Calculated properties

Q: What does LAK on r2SCAN geometries give for an O atom (bonded to 2 In and 2 Ga; to 1 In and 2 Ga without the defect; 2.36 Å from the defect) at an O vacancy holding one H (charge -1; as H on metal; the missing O was bonded to 3 In and 1 Ga; nearest metals In at 1.9 Å, Ga at 2.1 Å, In at 2.1 Å, In at 2.6 Å and In at 3.3 Å) in amorphous In-Ga oxide (In:Ga = 2:1) (remark: such values missed their lab check; a learned potential made the glass; the structure isn't a minimum in HSE06; it may ionize in a larger cell; metals trap two of the electrons, and in HSE06 such forms are almost never as stable as charge +1)?
A: The quadrupole coupling C_Q of ¹⁷O is 2.01 MHz.

Q: What does rev-vdW-DF2 give for the band of the antisymmetric N-H stretch of NH2 bonded to Mo and N (one mode per cell) at the reacting site after the step N2H4 → NHNH2* + H* (N2H4 dissociates at a bond to H) on adsorbate-free Mo(110) (A_cell = 1.1 nm²) (remark: the product may have lower forms)?
A: The mean length of the stretching bonds is 1.031 Å.

Q: What does RPBE on r2SCAN+rVV10 geometries give for a shorted capacitor of polar (Pca21) ZrO2 (001) between Mo(110) electrodes (8 cation planes thick, bcc Mo strained to fit the film, abrupt single-domain model, polarization counted from cubic fluorite, with 1 O added for each outermost cation at its top interface, at the top electrode) (remark: the same calculation in r2SCAN+rVV10 missed its lab check; includes any change in the interface's bonding)?
A: The change in the electron barrier on polarization switching (pointing away from the electrode minus toward it) is 0.20 eV.

Task: estimate the r2SCAN ΔSCF on r2SCAN+rVV10 geometries result for an N atom (bonded to 2 C, and to Cu of the surface) of intact adsorbed pyridine on bare, unpassivated (111) Cu₂O (surface coverage 0.81 nm⁻²) (remark: its lab check passed, but had no case like this; another termination may be more stable; the surface is metastable, as it has a lower form; includes a rearrangement of the slab; less sure, as electrons probably drifted into a level that the hole pulls down).
Answer: core-level N 1s binding energy (from the vacuum level of the adsorbate-free surface, calibrated to one measured line) 405.45 eV

Q: What does RPBE on rescaled r2SCAN geometries give for a freestanding [110]-oriented nanowire, 1.07 nm in diameter, of purple plague (space group Fm-3m) (21 atoms/cell, cell formula Al₁₄Au₇, 300 K, I ∥ wire axis) (remark: not checked against measurements; partly reconstructed from the ideal cut)?
A: The ballistic conductance (Fermi level shifted by -0.2 eV) is 8.51 G₀, the ballistic conductance (Fermi level shifted by -0.1 eV) is 7.51 G₀, the ballistic conductance (Fermi level shifted by +0.1 eV) is 6.94 G₀ and the ballistic conductance (Fermi level shifted by +0.2 eV) is 7.14 G₀.

Q: What does rev-vdW-DF2 give for Si₂H₆ on tetragonal MoSi₂(112), Si-terminated, precovered with C₆H₆ (1.8 nm⁻²) (lateral cell area: 1.65 nm²)?
A: The Si-H bond length within the adsorbate is 1.50 Å and the Si-Si bond length within the adsorbate is 2.35 Å.

Task: estimate the LAK on r2SCAN geometries result for an In atom (bonded to 5 O at 2.09 to 2.31 Å) in amorphous In-Ga-Zn oxide (In:Ga:Zn = 10:1:1) (defect-free, quenched sample 5) (remark: such values missed their lab check, which had only other elements; a learned potential made the glass).
Answer: quadrupole coupling C_Q of ¹¹⁵In 230 MHz

Task: estimate the ωB97X-D3(BJ) result for gaseous P(SiMe3)Cl2⁻ (doublet, anion of: dichloro(trimethylsilyl)phosphine).
Answer: zero-point energy 3.116 eV

Q: What does HSE06 on r2SCAN geometries give for a Ga atom (bonded to 5 O; 3.07 Å from the defect) at interstitial H (charge +1; as a hydroxyl; nearest metals Ga at 2.4 Å, Ga at 2.4 Å, Ga at 3.0 Å, Ga at 3.1 Å and In at 3.4 Å) in amorphous In-Ga oxide (In:Ga = 1:2) (remark: such values missed their lab check; a learned potential made the glass)?
A: The quadrupole coupling C_Q of ⁷¹Ga is -25.6 MHz.

Q: What does harmonic transition-state theory on rev-vdW-DF2 give for the reaction Ti(CH3CH(CH2)CH3)CpCl2* + H* → TiCpCl2* + CH3CH(CH3)CH3* on Al-terminated Al3Ti(110) (remark: this method missed its lab check on barriers; an adsorbate's ring lies on the surface, and has nearly left its metal)?
A: The log10 of the forward rate constant in s⁻¹ (200 °C, per site at unit coverages) is 4.7, the log10 of the forward rate constant in s⁻¹ (300 °C, per site at unit coverages) is 6.2 and the log10 of the forward rate constant in s⁻¹ (400 °C, per site at unit coverages) is 7.2.

Q: What does r2SCAN+rVV10//rev-vdW-DF2 give for HCOOH(ads) → HCOO(ads) + H(ads) on MeCp-covered Ir(211) (1.6 MeCp/nm²) (lateral cell area: 1.82 nm²) (remark: the same calculation in rev-vdW-DF2 missed its lab check on clean surfaces' barriers; any barrier to entering the layer is left out)?
A: The energy of the transition state relative to the gas-phase reactant is -1.13 eV.

Task: estimate the r2SCAN with semicore states result for an O atom (bonded to 3 Zn at 1.88 to 1.94 Å) in amorphous ternary oxide containing gallium and zinc in a mole ratio of 1 to 1 (defect-free quenched configuration #8) (remark: such values missed their lab check; a learned potential made the glass).
Answer: quadrupole coupling C_Q of ¹⁷O 5.70 MHz

Task: estimate the B3LYP-D4/C-PCM with no outer waters result for the uncharged aqueous species [ReO₃(C₂H₄O₂)(OH)] (distorted trigonal bipyramidal, singlet, ligand bound by 1 carboxyl O, protonated at carboxyl O; ligand, in any protonation state: acetate).
Answer: O-H bond length of the most positive H 0.978 Å, zero-point energy 224.4 kJ/mol and coordination number of Re 5

Q: What does hybrid DFT (HSE06) give for an iron–magnesium defect pair (Fe_{Ga}–Mg_{Ga}) in beta-gallium oxide (charge -1, spin 5/2, on the Ga site with 6 O at a mean 2.00 Å and the Ga site with 6 O at a mean 2.00 Å, about C1 symmetry, nucleus: Mg with 6 O at 2.00 to 2.14 Å, part of the defect, 3.01 Å from the atom with the most spin)?
A: The quadrupole coupling eQVzz/h of ²⁵Mg is 4.24 MHz, the field-gradient asymmetry η is 0.36, the net spin on the atom (in its Voronoi cell) is 0.002 electrons and the net s spin on the atom (in its PAW sphere) is 0.001 electrons.

Task: estimate the r2SCAN+rVV10 result for the band of the O-H stretch of hydrogen-bonded OH bonded to three Al (one mode per cell) at the reacting site after the step O-SiMe3* + AlMe3 → O-AlMe2* + SiMe4 (earlier: SiMe3(NMe2) binds at O-H and loses NMe2 as HNMe2) on surface-hydroxylated α-Al₂O₃(0001) with bridge-bonded OH at an areal density of 15.3 nm⁻² (A_cell = 1.4 nm²) (remark: the product may have lower forms).
Answer: mean length of the stretching bonds 0.993 Å, Cartesian force constant between the bond's two atoms (along the bond) 36.2 eV/Å² and hydrogen-bond length from H to O 1.83 Å

Q: What does HSE06 (relaxed in HSE06) give for amorphous indium niobium oxide (In:Nb = 5:1 in atomic ratio) with interstitial hydrogen (E_F at the CBM, referenced to ½H₂) (remark: a learned potential made the glass; not checked against measurements; single trapped electrons weren't searched, and may be lower in hybrids)?
A: The standard deviation over sites of the formation energy (charge +1) is 0.24 eV and the standard deviation over sites of the formation energy (charge -1, counting only the hydride at -1) is 0.25 eV.

Task: estimate the DFT-LDA result for Hf₀.₂₅Zr₀.₇₅O₂ with the monoclinic P21/c structure, Sc acceptors on 6.25% of the cation sublattice, O-site vacancies (1.56%) providing charge compensation (fully relaxed, single Zr₂₃Hf₇Sc₂O₆₃ SQS) (remark: not checked against measurements).
Answer: energy relative to the polar Pca21 phase -42.0 meV per formula unit

Task: estimate the HSE06 ΔSCF on r2SCAN geometries result for an oxygen–silicon defect pair (O_{C}–Si_{C}) in 4H-silicon carbide (4H polytype, charge +2, on the C site with 4 Si at 1.88 to 1.90 Å and the C site with 4 Si at 1.89 Å, atom: O with 3 Si at 1.87 to 1.88 Å, part of the defect) (remark: such values missed their lab check).
Answer: core-level O 1s binding-energy shift (relative to O on C's site at charge +2) -0.14 eV

Q: What does r2SCAN+rVV10 give for the etch step *NH + HF(g) → F (on 1 Mo) + *NH-H (HF splitting its H-F bond; once the site has reacted with 1 HF) on clean (001) facet of β-Mo₂N (A = 1.44 nm² per surface cell) (remark: not checked against measurements; r2SCAN+rVV10's magnetism here may be an artefact; the surface is metastable, as it has a lower form)?
A: The adsorption energy before reaction (negative if bound) is -0.97 eV and the reaction energy (from the separated reactants to the product) is -1.67 eV.

Task: estimate the r2SCAN+rVV10 result for an α-In2Se3-type monolayer of In2SSe2 (S-In-Se-In-Se from the bottom) (the polar form is the one with its fourfold metal below, in the reversed form with its fourfold metal above, on the polar form's lattice) (remark: not checked against measurements).
Answer: energy relative to the polar form 6.80 meV per 5-atom cell and electrostatic potential step (vacuum above minus below) 1.571 V

Task: estimate the r2SCAN ΔSCF result for a vacancy of O in wurtzite BeO (space group P63mc) (charge -2, atom: Be with 3 O at 1.60 to 1.71 Å and 3 Be at 2.11 to 2.23 Å, 2.1 Å from the defect) (remark: such values missed their lab check, which had only other elements; functionals differ on Be's initial-state shifts).
Answer: initial-state part of the Be 1s shift (relative to the perfect crystal) -2.59 eV and final-state (screening) part of the Be 1s shift (relative to the perfect crystal) -0.70 eV

Task: estimate the RPBE result for Ga diffusion along the Σ5(210)[001] STGB in fcc Cu (remark: the same calculation in r2SCAN missed its lab check).
Answer: activation energy including any defect formation (along [001]) 0.67 eV and activation energy including any defect formation (along [1-20]) 0.69 eV

Q: What does PBEsol on HSE06 geometries give for an O vacancy with added N (charge +5; 0.3 Å into the amorphous InGa3Zn2O8 from the interface; nearest its centre are N at 0.0 Å, O at 1.2 Å and O at 1.3 Å) in a stack of a-HfO₂-coated a-InGa₃Zn₂O₈ (remark: atoms' shifts narrowly missed their lab check; one small model of the interface; includes a wider rearrangement of the stack; atoms move off their sites)?
A: The initial-state Zn 2p binding-energy shift caused by the defect (one atom 2.9 Å from the defect's centre) is 1.02 eV, the initial-state O 1s binding-energy shift caused by the defect (one atom 2.9 Å from the defect's centre) is 1.18 eV, the initial-state O 1s binding-energy shift caused by the defect (one atom 3.0 Å from the defect's centre) is 0.80 eV, the initial-state O 1s binding-energy shift caused by the defect (one atom 3.2 Å from the defect's centre) is 0.55 eV, the initial-state Hf 4f binding-energy shift caused by the defect (one atom 3.2 Å from the defect's centre) is 0.83 eV and the initial-state O 1s binding-energy shift caused by the defect (one atom 3.6 Å from the defect's centre, the lower in value of 2 sorts there) is 0.45 eV.

Q: What does LDA on r2SCAN+rVV10 geometries give for Si_Hf at the 180° domain wall on (010) in polar orthorhombic Hf₀.₅Zr₀.₅O₂ (space group Pca2_1) (tetragonal pattern kept, polar layers in register, cation planes ordered alternately along c, -1% biaxial strain transverse to the polar axis, charge 0, defect at (0, 0, 0) (non-polar parent cell), 1 defect per 53 Å² of wall, path with O staying inside its cation tetrahedron) (remark: not checked against measurements; may be far too low, as this method favours a form midway through the step)?
A: The barrier for the same area of wall without the defect is 0.025 eV.

Task: estimate the RPBE//rev-vdW-DF2 result for adsorbed CH₂C(CH₂)NH₂ on Al-terminated NiAl(100) (remark: the same calculation in rev-vdW-DF2 missed its lab check).
Answer: formation energy (against CH4(g), NH3(g) and H2(g)) 2.59 eV

Q: What does transition-state theory on RPBE//r2SCAN+rVV10 give for the etch step (*Si)2(*SiF)SiF + CF3(g) → (*Si)(*SiF)SiF(CF3) + *Si• (CF3• breaking the Si-Si back bond) on silicon (100) surface in the 2×1 reconstruction with one fluorine atom at each end of every dimer (1.18 nm² slab model) (remark: r2SCAN+rVV10 missed its lab check on barriers; a lower path may exist; for an etchant aimed at that atom, though a free one may go elsewhere; semilocal DFT tends to lower or remove radicals' barriers)?
A: The log10 of the rate of crossing the barrier in s⁻¹ (from the gas at 1 Torr, per free site, 25 °C) is -15.6, the log10 of the rate of crossing the barrier in s⁻¹ (from the gas at 1 Torr, per free site, 250 °C) is -8.3 and the log10 of the rate of crossing the barrier in s⁻¹ (from the gas at 1 Torr, per free site, 600 °C) is -4.2.

Task: estimate the RPBE result for a single Sb adatom on Nb(110) (remark: the same calculation in r2SCAN+rVV10 missed its lab check on barriers).
Answer: hopping diffusion barrier in the easiest direction 0.360 eV

Q: What does DD-r2SCAN give for a magnesium–vacancy defect pair (Mg_{Hf}–V_{O}) in HZO (space group Pc) (at an O site coordinated by 2 Hf and 1 Zr (mean distance 2.11 Å), magnetic moment 0 μB in charge state +2 and 1 μB in charge state +1) (remark: one charge is never the lowest (negative U))?
A: The mass-weighted displacement ΔQ between the charge states (+2/+1) is 6.27 amu^½ Å and the largest displacement of an atom between the charge states (+2/+1) is 0.82 Å.

Q: What does LAK on r2SCAN geometries give for a Ga atom (bonded to 5 O; to 4 O without the defect; 2.27 Å from the defect) at interstitial H (charge -1; as a hydroxyl; nearest metals Ga at 2.3 Å, Zn at 2.4 Å, Ga at 2.6 Å, Ga at 3.1 Å and Zn at 3.2 Å) in amorphous ternary oxide containing gallium and zinc in a mole ratio of 5 to 1 (remark: such values missed their lab check; a learned potential made the glass; metals trap two of the electrons)?
A: The quadrupole coupling C_Q of ⁷¹Ga is 9.2 MHz.

Task: estimate the r2SCAN+rVV10 result for polar orthorhombic HfO₂ (space group Pca2_1) with 3.12% of the cations replaced by La and 3.12% by V (fully relaxed, single Hf₃₀LaVO₆₄ SQS) (remark: not checked against measurements).
Answer: lattice constant a 5.264 Å, lattice constant b 5.032 Å and lattice constant c 5.062 Å

Q: What does TASK on r2SCAN geometries give for AlSb (F-43m) with Se on 3.12% of the Sb sites (5.4×10²⁰ cm⁻³) (periodic array of neutral dopants, at the undoped r2SCAN+rVV10 lattice, no spin-orbit coupling) (remark: not checked against measurements; its carriers are neither clearly free nor bound)?
A: The shift of the valence band edge on doping (aligned at the host's cores) is -0.057 eV, the spectral weight kept by the valence band edge is 97 % and the share of the valence band edge on Se is 0.7 %.

Task: estimate the PBEsol on r2SCAN+rVV10 geometries result for a free-standing (-111) slab of monoclinic (P21/c) Hf₀.₅Zr₀.₅O₂ with 6 cation layers (Hf and Zr in alternate planes, bare, doped with 1 Y for Hf and 1 interstitial H per 44 Å² cell, dopants in the middle layers) (remark: not checked against measurements).
Answer: solution energy (taking up bixbyite Y2O3 and H2O and giving off monoclinic HfO2) 0.043 eV per Y and magnitude of the change on doping in the vacuum-level step 0.17 eV